We ran DFT-LDA on a neutral B interstitial in LaAu in Cmcm (under -0.5% of biaxial strain in the (001) plane, 24-atom cell, La-rich) (remark: doubtful: it includes the strain energy of another functional's geometry) and found that its formation energy is 1.13 eV. We ran DFT-LDA on the point defect V_Tl^0 in Ti6AlTlN2 in Fm-3m (pure-element reservoirs, 40-atom supercell) (remark: doubtful: it includes the strain energy of another functional's geometry) and found that its formation energy is 2.78 eV. We ran DFT (PBE) on the point defect V_O^0 (site 2 of 2) in SrMn2O4 in C2/c (pure-element reservoirs, 28-atom supercell) and found that its formation energy is 3.67 eV. When the point defect Si_Ge^0 (site 2 of 3) in Ge3Si5 in Pmm2 (32-atom host supercell, Ge-rich regime) is calculated with DFT (PBE) (remark: doubtful: it includes the strain energy of another functional's geometry), the formation energy is -0.11 eV. We ran PET-OMat-S+D3(BJ) (machine-learned potential) on the point defect V_Se^0 (site 7 of 7) in Ga8Se7S in P3m1 (pure-element reservoirs, 48-atom supercell) and found that its formation energy is 2.74 eV. When the point defect Ir_Ti^0 in TiRuIrAl in Cmm2 (+3.6% biaxial (110) strain, 32-atom supercell, elemental reference states) is calculated with DFT (PBEsol), the formation energy is 2.39 eV. We ran rev-vdW-DF2 on the point defect Hf_i^0 in FeB-type hafnium monosilicide (32-atom host supercell, Hf-rich regime) (remark: doubtful: it includes the strain energy of another functional's geometry) and found that its formation energy is 6.93 eV. When a neutral Sb-on-S antisite (site 1 of 3) in Sb2STe2 in P1 (30-atom cell, from the pure elements) is calculated with r2SCAN+D3(BJ) (remark: doubtful: it includes the strain energy of another functional's geometry), the formation energy is 0.63 eV.